Computed values

Calculations on the gas-phase reaction [InH2(SH)]2 → 2 InH2(SH) with PBE0-D3(BJ) (remark: not checked against measurements) yield a dissociation enthalpy (T = 298 K) of 140.9 kJ/mol and a ΔS_rxn at 298 K and 1 bar of 180 J/(mol K). With transition-state theory on rev-vdW-DF2//r²SCAN+rVV10, we obtain for WCl5 adsorbed on a full inhibitor layer of (dimethylamino)trimethylsilane (bound by SiMe3(NMe2) + H* → SiC3H9* + C2H7N; 2.7 per nm²), less one molecule per cell, on amorphous Al2O3 with 7.2 OH per nm² (1.11 nm² cell, gas at 10 Pa) (remark: not checked against measurements; one patch of a glass that a learned potential made; the slab has a lower form; with estimated vibrations) a log10 of the equilibrium fractional coverage by the intact molecule at 400 °C, ignoring reactions of -5.2. Calculations on SbI3 adsorbate on the (101) surface of α-cristobalite SiO2 with a single silanol coverage of 4.9 per nm² (non-dissociative adsorption, θ = 0.61 nm⁻²) with r²SCAN+rVV10 yield a surface distortion energy of 0.16 eV, a distortion energy of the adsorbate, E_dist,ads of 0.03 eV, an interaction energy between the deformed adsorbate and the deformed surface of -0.98 eV, an adsorption energy contribution from nonlocal vdW correlation of -0.40 eV, a zero-point vibrational energy difference upon adsorption of 0.01 eV and a top harmonic vibrational wavenumber of the adsorbate of 194 1/cm. Calculations on Mg in place of Al at the 180° domain wall on (10-10) in wurtzite AlN (the zigzag inversion boundary IDB*, at -2% biaxial strain across the polar axis, charge -1, one defect per 92 Å² of wall) with PBEsol on r²SCAN+rVV10 geometries (remark: not checked against measurements; a deeper place may be missing; uncorrected for its images' field, which can attract the wall) yield a defect–domain-wall binding energy (positive = attractive) of 0.049 eV. Calculations on a surface N atom (bonded to 2 H and Si, and to Hf of the adsorbate; donating 2 H bonds to N; level with the adsorbate-free surface's top heavy atom; one of 2 alike) beside the adsorbed product of the step Hf-N-H* + AlMe3 → Hf-N-AlMe2* + CH4 (earlier: HfCl4 binds at N-H and loses Cl as HCl, then NH3 replaces the grafted group's Cl with NH2, releasing HCl (three times)) on (0001)-oriented β-Si3N4 with surface concentrations of 6.0 × 10¹⁴ NH2/cm² and 6.0 × 10¹⁴ NH/cm² (surface coverage 0.67 nm⁻²) with HSE06 ΔSCF on r²SCAN+rVV10 geometries (remark: its lab check passed, but had no case like this; the product may have lower forms) yield a N 1s BE (vs. E_vac of the adsorbate-free surface, one-point calibration to experiment) of 401.92 eV and a N 1s chemical shift referenced to the substrate's own N 1s line of 1.48 eV. Calculations on an H atom (of a hydroxyl; nearest O at 0.965 and 2.63 Å; its O has Zn at 2.03 Å (which has 4 O), Zn at 2.07 Å (4 O), In at 2.33 Å (6 O)) at interstitial H (charge +1; as a hydroxyl; nearest metals Zn at 2.6 Å, Zn at 2.6 Å, Zn at 2.7 Å, In at 2.9 Å and Ga at 3.1 Å) in amorphous InGaZnO4 quenched at 270 K/ps with HSE06 on r²SCAN geometries (remark: such values missed their lab check, which had only other elements; a learned potential made the glass) yield a quadrupolar coupling C_Q(²H) of 0.308 MHz and an asymmetry parameter η of the electric field gradient tensor of 0.04. Calculations on NbLiO3 [#161] (structure type LiNbO3, shear plane (11-20), shear direction [1-100], other σ_ij = 0) with GGA-PBEsol yield a shear stress (true) at 1.4% applied shear strain of 0.95 GPa, a shear stress (true) at 3.5% applied shear strain of 2.38 GPa, a shear stress (true) at 7% applied shear strain of 4.70 GPa, a shear stress (true) at 10.5% applied shear strain of 6.78 GPa, a shear stress (true) at 14% applied shear strain of 8.31 GPa and a shear stress (true) at 17.5% applied shear strain of 9.00 GPa. Calculations on an O atom (neighbours Zn at 1.92 Å (which has 4 O), Zn at 1.97 Å (4 O), Zn at 1.97 Å (4 O); 2.54 Å from the defect) at interstitial H (charge 0; as H on metal; nearest metals Zn at 1.8 Å, Zn at 1.8 Å, Zn at 2.0 Å, Zn at 2.6 Å and Ga at 2.8 Å) in amorphous Ga-Zn oxide (Ga:Zn = 1:2) with r²SCAN (remark: a learned potential made the glass; the structure isn't a minimum in HSE06; this form is never the stable one in HSE06) yield a s-channel spin population in the atom's projector augmented-wave sphere of 0.003 electrons and a p contribution to the atom's net spin in its projector augmented-wave (PAW) sphere of 0.138 electrons.